Calculated properties

With r²SCAN, we obtain for I_Te in SnTe2 (tin ditelluride) [Pa-3] (1 out of 16) an a of 7.612 Å, an average distance from the impurity site to the 4 nearest atoms of 3.312 Å and a volumetric strain based on volume per atom of 0.183 %.

With HSE06, we obtain for the (100) surface plane of Fe2NiAs [I4/mmm] (slab thickness = 7.0 Å) a computed E_g of 0.0 eV.